{"compound": "Pd2Al", "space_group": "I4/mcm", "method": "PBEsol", "volume per atom [Å^3/atom]": 14.6}
{"compound": "Ag2 In2 Y1", "space_group": "I4/mmm, tetragonal", "method": "PBEsol", "formation enthalpy [eV per atom]": -0.25}
{"compound": "wurtzite MgSe", "space_group": "P6₃mc, hexagonal", "system": "uniaxially strained by -1.5% along [11̄00]", "method": "PBEsol", "energy relative to the unstrained structure [meV per atom]": 0.750, "uniaxial stress (+ tensile, − compressive) [GPa]": -0.589}
{"compound": "Bi1 O6 Pb2 Ru1", "space_group": "Fm3̄m, cubic", "method": "HSE03", "maximum local spin moment [μB]": 2.173}
{"compound": "Be1 Hg3 S4", "space_group": "P4̄3m, cubic", "method": "MACE-MPA-0 (machine-learned potential)", "wavenumber of the lowest-lying optical phonon at the Brillouin zone centre (negative if imaginary) [cm-1]": 28.77}
{"compound": "Na2YLaO4", "space_group": "P2/m", "method": "optB88-vdW", "hole conductivity effective mass (directional harmonic mean) [m₀]": 1.323}
{"compound": "Ag1 O7 S2 Ta1", "space_group": "Cmcm, orthorhombic", "system": "under biaxial strain of -0.8% in the (100) plane", "method": "rev-vdW-DF2", "volume per atom [Å^3/atom]": 13.7}
{"compound": "C6 Nb5 Ta1", "space_group": "R32, rhombohedral", "system": "-1.5% biaxial strain in (0001), no Poisson relaxation", "method": "PBEsol", "mean density of states in a window of roughly ±0.4 eV centred on EF [states/eV per atom]": 0.410, "energy relative to the unstrained structure [meV per atom]": 11.72, "average in-plane normal stress (+ tensile, − compressive) [GPa]": -9.877}
{"compound": "mazorite (Ba₃P₂O₈)", "method": "HSE12s", "calculated lowest direct band-gap energy E_dir [eV]": 7.359}
{"compound": "LiTiIrSn", "space_group": "F-43m", "method": "PBEsol", "formation enthalpy [eV per atom]": -0.71}
{"compound": "Mg3SnSe2Te2", "space_group": "R3m", "system": "+2.4% biaxial strain in the (11-20) plane", "method": "r2SCAN", "calculated lowest direct band-gap energy E_dir [eV]": 1.678}
{"compound": "S1 Te5 Zn6", "space_group": "P3m1, trigonal", "method": "WC", "calculated lowest direct band-gap energy E_dir [eV]": 0.463}